Calculated properties

1. LuAcS3 (Pnma): r²SCAN volume 24 Å³ per atom
2. NaAgCrO4 (sodium silver chromium oxide) (Cmcm, #63): r2SCAN+rVV10 volume 13 Å³ per atom